[GGA-PBEsol] polar orthorhombic (Pca21) Hf0.5Zr0.5O2 with Gd on 6.25% of the cation sites and compensating vacancies on 1.56% of the O sites, (001) film at +2% biaxial strain, one quasi-random Hf15Zr15Gd2O63 cell, lowest unconstrained path found for polarization reversal in 32 formula units (remark: not checked against measurements; the path passes a structure below both polar states; may be too low; its saddle is one of uniform reversal): polarization switching barrier = 10.8 meV per formula unit
[r²SCAN+rVV10] wurtzite ZnS doped with 33.3% Ca on the cation sites, stress-free, one quasi-random Zn32Ca16S48 cell, uniform polarization reversal through the layered hexagonal structure (remark: not checked against measurements): polarization switching barrier = 151.2 meV per formula unit, energy difference between the reversed and initial states at fixed dopant positions = 2.5 meV per formula unit, ½ΔP on switching, c-axis component = 50.0 μC cm⁻²